| Crystal | Space group | Case | Theory | Remark | Result |
|---|---|---|---|---|---|
| C$_6$H$_4$F$_8$N$_2$O$_6$ | P$\bar{1}$ | external pressure of 1 GPa | rVV10 | doubtful | hole mass (harmonic mean over directions) 5.825 m_e |
| Ge2Si3 | Imma | +1% biaxial strain in the (010) plane | Tersoff (force field) | - | volume 21.3 Å³/atom |
| Mo7 Ni2 Rh1 | P3m1 | - | DFT (LDA) | - | density of states within about 0.2 eV of the Fermi level 1.017 states/eV per atom |
| Co2 Ge1 Nb2 Si1 | P$\bar{4}$m2 | -2.4% strain applied along the [001] axis | MS-PBEl | - | hole mass (harmonic mean over directions) 0.597 m_e; energy relative to the unstrained cell 8.633 meV/atom; uniaxial stress, positive in tension -7.341 GPa |